Computed values

With optB88-vdW, we obtain for Ta2WAl9 [Fmmm] a density of states within about 0.4 eV of the Fermi level of 0.339 states/eV per atom.